- Sc4Co3 (R-3m): HSE06 calculated Eg 0.00 eV
- TaSe2 (P-6m2), +5.4% shear strain between [1-100] and [0001]: r²SCAN+D3(BJ) mean nearest-neighbor separation 2.591 Å, distance from selenium to the closest atom in its first coordination shell 2.590 Å, longest center-to-vertex distance in the Se coordination polyhedron 2.597 Å
- cubic Laves phase UOs2: PBEsol electronic density of states near the Fermi level (within about 0.2 eV) 1.974 states/eV per atom, spin polarization around the Fermi energy 11.71 %, maximum atom-resolved spin moment 1.130 μB
- CsLaCdSe3 (Cmcm, No. 63), cell parameters taken from CsLaCdTe3: r2SCAN calculated Eg 2.31 eV